DFT results

compound, space group, case, method, result
NaIn3As2Te2, P-4m2, -, TASK, average electron effective mass 0.14 mₑ
Hf-Zn-In compound HfZnIn₂, #123, -, DFT-HSE06, formation energy from the elements -0.2 eV per atom
SrPtGe₃ (strontium platinum germanide), #107, uniaxial strain ∥ [001]: +1.2%, DFT-HSE06, lowest optical phonon frequency at Γ (imaginary shown as negative) 93.18 cm⁻¹
MgGaNO, #29, -, DFT-r2SCAN, lattice parameter along the a axis 5.605 Å; b lattice parameter 6.443 Å; cell parameter along the c axis 5.193 Å; mass per unit volume 4.393 g/cm^3; average distance from each atom to its closest neighbor 1.945 Å